First-principles data

| Formula | Case | Theory | Remark | Axial ⁹¹Zr hyperfine coupling b (A∥ = a + 2b) [MHz] |
|---|---|---|---|---|
| baddeleyite (ZrO₂) | Ta–Ca defect pair (Ta_Zr–Ca_Zr), charge -2, spin 1/2, about C1 symmetry, nucleus: Zr with 7 O at 2.06 to 2.27 Å, 3.43 Å from the atom with the most spin | r2SCAN on HSE06 geometries | hardly checked against measurements for such a metal; the isotropic part lacks core polarization; in a test radical the isotropic part was over 25% off the all-electron value | 0.48 |